First-principles data

Formula	Case	Functional	Remark	Result
the aqueous cleavage of the Si-N bond of SiF3-NHSiH3 (a cluster model of silicon nitride) by OH⁻	4 further explicit waters, etchant at 1 mol/L, associative path	B3LYP-D4/C-PCM	this method missed its lab check; ωB97M-V's Si-N barriers are far below those from measured etch rates	ΔG at 25 °C from the lower to the upper of the two points defining the ωB97M-V barrier 55.0 kJ mol⁻¹
Al2O3 on the As-terminated In0.5Ga0.5As(001) surface	As atom (bonded to 1 Ga at 2.45 Å, 1 Al at 2.66 Å and 1 In at 2.67 Å; 1.6 Å from the defect's centre; 0.7 Å into the In0.5Ga0.5As from the interface) at an As dangling bond (backed by one Al, one Ga and one In) with added F (charge -1; spin moment 1 μB; 0.3 Å into the In0.5Ga0.5As from the interface) in a stack	PBEsol ΔSCF on HSE06 geometries	atoms' shifts narrowly missed their lab check; one small model of the interface; the alloy is an ordered stand-in; the passivant doesn't stay bonded at the defect; the defect has rebonded away from its first site	As 3d initial-state shift referenced to the same atom without the defect -0.97 eV; core-hole screening contribution to the As 3d shift with respect to the same atom in the absence of the defect -0.34 eV
Si(100)-(2×1):H with one H bonded to each Si of every dimer	gain peak (mostly the umbrella of CH3 bonded to C) in the infrared difference spectrum (after less before, reacting groups only, field normal to the surface, 20 cm-1 line width) of the step Si-H* + Mo(NtBu)2(NMe2)2 → Si-Mo(NtBu)2(NMe2)* + HNMe2, A_cell = 1.2 nm²	r²SCAN+rVV10	not checked against measurements; the product may have lower forms	integrated absorption intensity A gained per cell, as for one IR line of equal height 8.8 km/mol
the aqueous cleavage of the Si-O bond of Si(CH3)2F-OSiH3 (a cluster model of a low-k organosilicate) by water (helped by H3PO4)	3 further explicit waters, etchant at 1 mol/L, associative path	PBE0-D3(BJ)/SMD//B3LYP-D4	this method missed its lab check	Gibbs free energy of association of the separated reactants into the reactant complex at 25 °C 25.5 kJ mol⁻¹; Gibbs free energy of the first transition state (Si-O bond formation) relative to the separated reactants at 25 °C 69.1 kJ mol⁻¹; ΔGIM relative to the sum of the isolated reactants (adduct intermediate, T = 25 °C) 65.3 kJ mol⁻¹; free energy of the second transition state (Si–O bond breaking and 2 hydrogen transfers) with respect to the isolated reactants at 25 °C 86.0 kJ mol⁻¹; relative free energy of the product complex (PC) at 25 °C, with the sum of the isolated reactants set to zero 31.0 kJ mol⁻¹